DFT results

Task: estimate the r2SCAN+SOC result for Se substituting for As in Li2ThAs2 (space group P-3m1) (1 in 18) (remark: doubtful: it includes the strain energy of another functional's geometry).
Answer: substitution energy -0.66 eV